crystal  symmetry  system  functional  remark  result
monoclinic hafnium(IV) oxide  P2₁/c  nearest-neighbor Al_Hf–N_O pair, charge +1, spin 1/2, on the O site with 3 Hf at a mean 2.08 Å, about C1 symmetry, nucleus: O with 1 Al at 1.87 Å and 2 Hf at 2.07 to 2.10 Å, 2.47 Å from the atom with the most spin  DFT-HSE06  this charge is never the stable one  ¹⁷O isotropic hyperfine coupling constant -20.1 MHz; ¹⁷O anisotropic hfi parameter (A∥ − a)/2 -5.20 MHz; ¹⁷O CQ -1.72 MHz; quadrupolar asymmetry parameter ηQ 0.57; Voronoi spin population of the atom 0.031 electrons; s contribution to the site's PAW-sphere spin magnetisation 0.002 electrons
α-quartz silicon(IV) oxide  P3₂21  nearest-neighbor Oᵢ–Oᵢ pair, charge -1, spin 1/2, about C1 symmetry, nucleus: O with 2 Si at 1.60 to 1.61 Å, 2.63 Å from the atom with the most spin  DD-PBE0 on HSE06 geometries  -  ¹⁷O isotropic hyperfine coupling constant -3.96 MHz; ¹⁷O anisotropic hfi parameter (A∥ − a)/2 -1.19 MHz; ¹⁷O CQ -5.84 MHz; Voronoi spin population of the atom 0.005 electrons
InGaZnO4  P2/m  N on O's site next to a vacancy of O, Ga and Zn ordered in rows, charge 0, spin 1/2, on the O site with 2 Ga and 2 Zn at a mean 1.99 Å and the O site with 2 Ga and 2 Zn at a mean 2.03 Å, about C1 symmetry, nucleus: O with 1 Ga at 1.93 Å and 3 In at 2.22 to 2.23 Å, 1.93 Å from the atom with the most spin  DD-PBE0 on HSE06 geometries  this charge is never the stable one  ¹⁷O isotropic hyperfine coupling constant -74.9 MHz; ¹⁷O anisotropic hfi parameter (A∥ − a)/2 -9.17 MHz; ¹⁷O CQ -2.60 MHz; Voronoi spin population of the atom 0.070 electrons
alpha-Al2O3  R-3c  interstitial W, charge +1, spin 1/2, about Ci symmetry, nucleus: O with 4 Al at 1.87 to 2.14 Å and 1 W at 2.15 Å, 2.15 Å from the atom with the most spin, mean of 2 alike  PBEsol on HSE06 geometries  -  ¹⁷O isotropic hyperfine coupling constant 1.02 MHz; ¹⁷O anisotropic hfi parameter (A∥ − a)/2 -3.12 MHz; ¹⁷O CQ 1.74 MHz; Voronoi spin population of the atom 0.026 electrons